Computed values

The etch step (*O)3SiF + HBr(g) → (*O)2SiBrF + *OH (HBr breaking the Si-O back bond) on hydroxylated α-cristobalite SiO2(101) (4.9 OH/nm², single silanols) (in-plane cell area of 1.63 nm²) was studied in RPBE//r²SCAN+rVV10 (remark: r2SCAN+rVV10 missed its lab check on barriers), where its forward barrier from the adsorbed state equals 1.48 eV, its transition-state energy relative to the separated reactants equals 1.43 eV and its backward barrier equals 0.00 eV.